Formula  Symmetry  Case  Functional  BEEF-vdW energy relative to the mixture of competing phases [meV atom⁻¹]
Sc$_2$Zr$_2$N$_3$  C2/m, monoclinic  compare: mixture  BEEF-vdW against the same mixture relaxed again  62
V$_4$GaC$_2$  P6$_3$/mmc, hexagonal  compare: mixture  BEEF-vdW against the same mixture relaxed again  2
Sc2AgSe  Cmcm  compare: mixture  BEEF-vdW against the same mixture relaxed again  53
Ag$_6$InSb  Pmm2, orthorhombic  compare: mixture  BEEF-vdW against the same mixture relaxed again  30